Computed values

With r2SCAN+U, we obtain for PuBa₂K₃O₆ in No. 12 a closest Pu–O contact distance of 2.17 angstrom, a closest Ba–O contact distance of 2.68 angstrom and a closest K–O contact distance of 2.71 angstrom.